Compound & Theory & Remark & Reaction energy E$_{rxn}$, non-interacting separate adsorbates [eV] \\
\hline
the reaction CC(O)CHC(O)O* → OC(O)CHCO* + C* on Rh(100) & r²SCAN+rVV10//rev-vdW-DF2 & not checked against measurements & -1.28 \\